Simulation summary

## Co$_{2}$PtSi$_{2}$, (100)-oriented film, about 13 Å thick (on the ordered crystal's own axes), with Ru for the outermost Co
HISS results
work function: 4.56 eV

## tetragonal TaRu$_{2}$Ge (I4/mmm, tetragonal), (100)-oriented surface, 6.2 Å film
DFT-PBEsol results
work function: 4.55 eV

## Nb$_{4}$VC$_{5}$, (110)-oriented film, about 9 Å thick ({321} on the underlying cubic axes), with Mo for the outermost Nb
DFT-PBEsol results
work function: 4.04 eV

## cubic WSTe (F$\bar{4}$3m, cubic), (001)-oriented surface, 15.2 Å film
DFT-HSE06 results
work function: 4.81 eV

## tetragonal BaAg$_{2}$Zn$_{2}$ (I4/mmm, tetragonal), (100)-oriented surface, 7.1 Å film
r2SCAN+SOC results
work function: 3.19 eV

## WPt$_{2}$, (010)-oriented film, about 8 Å thick, with Pd for the outermost Pt
DFT-HSE06 results
work function: 4.76 eV

## TaPt5 (C2/m), (110) surface, 14.1 Å film
DFT-HSE06 results
work function: 5.33 eV

## tetragonal SrMgPdSi$_{2}$ (I$\bar{4}$m2, tetragonal), (100)-oriented surface, 4.2 Å film
DFT-r2SCAN results
work function: 2.70 eV

## YRhZn, (10-10) film, about 12 Å thick (on the ordered crystal's own axes), with Pd for the outermost Rh
BEEF-vdW results
work function: 3.31 eV

## LaCo$_{2}$Zn$_{5}$, (010)-oriented film, about 7 Å thick (on the ordered crystal's own axes)
vdW-DF-cx results
work function: 4.15 eV

## orthorhombic TaPd$_{3}$ (Pmmn, orthorhombic), (001)-oriented surface, 4.8 Å film
DFT-HSE06 results
work function: 4.95 eV

## tetragonal V$_{8}$Pt (I4/mmm, tetragonal), (101)-oriented surface, 5.7 Å film
DFT-HSE06 results
work function: 3.76 eV

## V2Pt3Pd (Cmmm), (010) surface, 11.4 Å film
DFT-r2SCAN results
remark: doubtful
work function: 4.93 eV

## orthorhombic TiV$_{2}$C$_{2}$ (Immm, orthorhombic), (010)-oriented surface, 4.0 Å film
DFT (LDA) results
work function: 4.31 eV

## rhombohedral Sr$_{2}$Ca$_{2}$Zn$_{3}$ (R$\bar{3}$m, rhombohedral), (10$\bar{1}$1)-oriented surface, 8.9 Å film
optPBE-vdW results
work function: 2.99 eV

## orthorhombic La$_{3}$Ga$_{3}$Ge (Imm2, orthorhombic), (010)-oriented surface, 6.6 Å film
DFT-r2SCAN results
work function: 3.44 eV

## tetragonal Ta$_{4}$NbW (P4/mmm, tetragonal), (110)-oriented surface, 9.2 Å film
r2SCAN+SOC results
work function: 4.80 eV

## Cu3Au-type TiIr$_{3}$, (111)-oriented surface, 4.4 Å film
DFT-HSE06 results
work function: 4.81 eV

## TiV$_{2}$Se$_{6}$, 2D slab
MS-B86bl results
work function: 5.25 eV

## hexagonal Ag$_{5}$Se (P$\bar{6}$2m, hexagonal), (10$\bar{1}$0)-oriented surface, 8.7 Å film
HISS results
work function: 4.03 eV

## hexagonal Cu$_{5}$Al (P$\bar{6}$2m, hexagonal), (10$\bar{1}$0)-oriented surface, 11.5 Å film
DFT-HSE06 results
remark: doubtful
work function: 4.28 eV

## tetragonal TiNb$_{2}$Ga$_{2}$ (P4/mbm, tetragonal), (100)-oriented surface, 13.6 Å film
r2SCAN+SOC results
work function: 3.90 eV

## hexagonal GaAl$_{5}$ (P$\bar{6}$m2, hexagonal), (11$\bar{2}$0)-oriented surface, 7.1 Å film
optB88-vdW results
work function: 4.04 eV

## tetragonal Nb$_{5}$Cu (P4/mmm, tetragonal), (110)-oriented surface, 7.0 Å film
DFT-r2SCAN results
work function: 4.55 eV